DFT results

r²SCAN gives HfNiCsS₃ (#63) a magnetic moment per atom of 0.17 μ_B/atom.
r²SCAN predicts that TiMnSi2 (Immm) has a magnetic moment per atom of 0.00 μ_B/atom.
r²SCAN+U predicts that Sr2Ca6Mn8O21 (P1) has a magnetic moment per atom of 0.81 μ_B/atom.
r²SCAN gives RuMoTi₆ (#139) a magnetic moment per atom of 0.00 μ_B/atom.
r²SCAN+U gives Mn₆O₇F₅ (#5) a magnetic moment per atom of 0.00 μ_B/atom.
r²SCAN predicts that Sn₄Ti₃Sc₂ (#14) has a magnetic moment per atom of 0.27 μ_B/atom.
r²SCAN gives Cu₉P₈O₃₂ (#2) a magnetic moment per atom of 0.06 μ_B/atom.
r²SCAN gives EuHfF7 (P21) a magnetic moment per atom of 0.67 μ_B/atom.